Calculated properties

| formula | system | functional | remark | solution energy (from the free gas, negative if bound) [eV] | zero-point correction to the solution energy [eV] |
|---|---|---|---|---|---|
| a-GeO2 | one NH3 molecule, lowest-energy interstitial site of one cell, centre 2.54 Å from the nearest pristine host atom, shortest contact with the host H···O 1.79 Å | r2SCAN+rVV10 | not checked against measurements; a learned potential made the glass | -1.45 | 0.16 |